Computed values

Within harmonic transition-state theory on rev-vdW-DF2, HCOOH* dissociation to HCO* + OH* on Ru(0001) with 1.9 chd/nm² preadsorbed (1.59 nm² cell, chd: 1,3-cyclohexadiene) (remark: this method missed its lab check on clean surfaces' barriers; an adsorbed state may be short-lived) is found to have a log10 of the backward rate constant in s⁻¹ (300 °C, per site at unit coverages) of 4.8.

Within r2SCAN+rVV10, a short-circuited Mo(110)/HfO2(001)/Mo(110) capacitor with a polar Pca2_1 film (8 cation planes thick, bcc Mo strained to fit the film, abrupt single-domain model, polarization counted from cubic fluorite, with 1/2 H added for each outermost cation at its top interface, polarized away from the top interface, at the interface that the polarization points toward) (remark: not checked against measurements) is found to have a distance from the film's outermost cations to the electrode's first plane of 2.57 Å, a buckling of the electrode's first plane of 0.38 Å, a Bader charge of the nearer half of the electrode of -0.29 e/nm², a mean Bader charge of the film's outermost O of -1.26 e and a greatest height of the film's O beyond its outermost cations of 0.84 Å.

An ordered monolayer of the amine C10H6F17N (R-NH2 → RNH2*, R = 1H,1H,2H,2H-perfluorodecyl) on clean cobalt (0001) surface was studied in rev-vdW-DF2 (remark: this kind of calculation missed its lab check), where its packing density with the lowest energy per molecule (out of 2.72, 3.17 and 3.81) equals 2.72 molecules/nm².

a substrate-free ZrO2 film with a thickness of 10 cation layers, cut parallel to the (111) plane of the polar Pca21 crystal (polarization along c, 1 OH⁻ adsorbed on the positive surface and 1 H⁺ on the negative surface per 46 Å² cell) was studied in PBEsol on r2SCAN+rVV10 geometries (remark: not checked against measurements; the bare film is only metastable), where its energy change from the bare film (per pair of charges put on the faces, taking up H2O, negative if favorable) equals -2.895 eV.

Within LDA, a bilayer of α-In2Se3-type Al2Te3 (fourfold side up) on α-In2Se3-type Al2Te3 (fourfold side down) sliding from AbBcA BcAaB to AbBcA CaBbC stacking (site order: bottom to top, uppercase = anion) (remark: not checked against measurements; the LDA lacks long-range dispersion) is found to have an interlayer binding energy (in AbBcA BcAaB stacking) of 11.13 meV/Å².

An O atom (bonded to 2 In and 1 Ga at 1.85 to 2.13 Å) (the higher in coupling of 2 such) in non-crystalline In-Ga oxide of metal composition In:Ga = 3:1 (melt-quench model no. 6, without defects) was studied in r2SCAN with semicore states (remark: such values missed their lab check; a learned potential made the glass), where its quadrupole coupling C_Q of ¹⁷O equals 5.27 MHz.

The reaction Se-Se + H2 → Se-H + H-Se of one molecule with one Se-Se bond in GeSe2 glass (at one 2.41 Å bond picked for a low transition state, with the attacked Se bonded to 1 Ge and 1 Se, and the leaving Se to 1 Se and 1 Ge at an angle of 96° to the bond) was studied in rev-vdW-DF2 on r2SCAN+rVV10 geometries (remark: the same calculation in r2SCAN+rVV10 missed its lab check on reaction energies; a learned potential made the glass; other bonds change too), where its reaction energy (from the free gas and the empty glass, negative if favourable) equals 0.19 eV.

Within r²SCAN, interstitially incorporated Y in amorphous In2O3 (q = +3, ensemble mean over amorphous models, lowest-energy site in each) (remark: a learned potential made the glass) is found to have a Bader charge of Y of 2.25 e and a net spin moment of 0.0 μB.

Within HSE06, a complex of a hydrogen interstitial and a hydrogen interstitial in cubic boron nitride (charge +1, spin 1/2, about C3v symmetry, nucleus: H with 1 N at 0.98 Å and 1 B at 1.42 Å, part of the defect, 2.73 Å from the atom with the most spin) (remark: this charge is never the stable one) is found to have a principal ¹H hyperfine value (smallest in size) of 11.9 MHz, a principal ¹H hyperfine value (middle in size) of -21.3 MHz and a principal ¹H hyperfine value (largest in size) of -21.3 MHz.

An O atom (in C5HF6O2; bonded to C, and to Hf of the surface) of reacted hexafluoroacetylacetone (enol) (split into C5HF6O2 (on Hf and O) and H (on O)) on bare (001) surface of monoclinic HfO2 (coverage = 0.95/nm2) was studied in PBEsol ΔSCF on r2SCAN+rVV10 geometries (remark: not checked against measurements; the surface is metastable, as it has a lower form; other products may be lower), where its core-level O 1s binding-energy shift (relative to O bonded to C in gaseous Hhfac) equals -1.85 eV.

Within r2SCAN-D4/SMD//B3LYP-D4 with no outer waters and a literature proton hydration energy, the monoanion/dianion couple of [TiCl5(H2O)] in water (remark: the same calculation in ωB97M-V/SMD missed its lab check; the method's mean absolute error on like measurements is 0.26 V) is found to have a standard reduction potential vs SHE of -0.50 V.

solid Re(C10H15)(CO)3 (C10H15 has SMILES CC1=C(C)CC(C)=C(C)[CH-]1) (molecular crystal, space group P21/c, Z = 4 in the primitive cell, hypothetical structure based on the Mn analogue) was studied in PBE0-D4//rev-vdW-DF2 (remark: the same calculation in rev-vdW-DF2 missed its lab check on differences between like compounds; melting and decomposition are ignored; this method overstates metal-organics' vapor pressures, on average over tenfold), where its log10 of the vapor pressure in Pa (25 °C) equals 1.3, its log10 of the vapor pressure in Pa (75 °C) equals 3.3, its log10 of the vapor pressure in Pa (125 °C) equals 4.9 and its sublimation temperature at a vapor pressure of 1 Torr equals 317 K.